- N5Nb3RuTa (space group P3m1, #156): PBEsol volume 10.6 A^3/atom
- ordered Rb0.75K0.25I (space group Cmmm, #65): HSE06+BSE n at 589 nm including e–h interaction 1.912
- Cd7S5Te2 (space group R3m, #160): HLE16 theoretical bandgap energy 1.06 eV
- TaPt4 (space group I4/m): r²SCAN D(E) averaged from about 0.2 eV below to about 0.2 eV above EF 0.984 states/eV per atom
- In2GaTeSe2 (space group P3m1), -1.6% uniaxial strain along [11-20]: HSE06+D3(BJ) theoretical direct band gap 0.750 eV
- HNSr (space group Cmcm, #63): PBEsol a-axis lattice constant 5.150 Å, b-axis lattice constant 6.290 Å, unit cell dimension c 5.420 Å, mass density 3.882 g/cm3, mean nearest-neighbour distance 1.505 Å
- AlCu2InS4 (space group I-42m, #121): mBEEF electron band mass 0.23 m₀
- ordered Hf1.75Zr0.25Al (space group Cm, #8): r²SCAN volume 20.3 A^3/atom
- SnSi3 (space group Imm2), +1.6% uniaxial strain along [001], other dimensions held: M08-HX theoretical bandgap energy 2.52 eV
- GaIn2Zr (space group I4/mmm, #139): WC D(E) averaged from about 0.2 eV below to about 0.2 eV above EF 0.310 states/eV per atom, ⟨vF⟩ 7.031 10⁵ m/s
- ordered Hf0.5Zr0.5B2 (space group Pmmm, #47): PBEsol heat of formation -1.09 eV/atom
- Ru2CuAl6 (space group P-3m1): rVV10 D(E) averaged from about 0.2 eV below to about 0.2 eV above EF 0.447 states/eV per atom